DFT results

According to r2SCAN+rVV10, GdKGeS4 (10-4) in P21, monoclinic (K (out of K2Gd2) termination above S, a half-occupied layer of K2Gd2, Ge, 3 S, S, 3 S, Ge, KGd2 (out of K2Gd2) and Ge) has a perpendicular relaxation of the outermost potassium atoms away from the slab's central plane of -0.19 Å. At the r2SCAN+rVV10 level, 1T-TiSe2 (0001) (Se termination above Ti) shows a perpendicular relaxation of the outermost selenium atoms away from the slab's central plane of 0.03 Å.